Simulation summary

Compound	Symmetry	Method	Result
tetragonal Rh4TiCa2As3	P-4m2	r2SCAN meta-GGA	Ca-3d N(EF) per eV per Ca atom 0.26; Ti-3d N(EF) per eV per Ti atom 1.13; Rh-4d N(EF) per eV per Rh atom 0.38; As-4s N(EF) per eV per As atom 0.027; As-4p N(EF) per eV per As atom 0.32
Th3P4-type La3S4	-	r2SCAN meta-GGA	modulus of the sulfur nuclear quadrupole coupling e²Qq/h 2.47 MHz; highest NQR transition frequency for S 1.23 MHz